DFT results

a-SiO2 with surface Si–CH3 groups (4.1 nm⁻²), one impact of a neutral 25 eV H atom, incident along the normal, on a line that passes 0.98 Å from H 1.2 Å above the top and 1.54 Å from H 1.4 Å above the top, slab at 0 K by r2SCAN molecular dynamics (remark: one trajectory, not a mean; a learned potential made the glass) → greatest recoil energy of any of the slab's C atoms 0.02 eV, greatest recoil energy of any of the slab's H atoms 0.03 eV